First-principles data

Within r2SCAN+rVV10, Sc2OsZn(311) surface [Fm-3m] is found to have a surface energy of 2.04 J/m2.